Formula	Symmetry	Theory	Result
AlW5	C2/m	r2SCAN+D3(BJ)+SOC	density of states within about 0.2 eV of the Fermi level 0.546 states/eV per atom
intermetallic MoAl5	P6_322	GGA-PBEsol	formation energy -0.24 eV per atom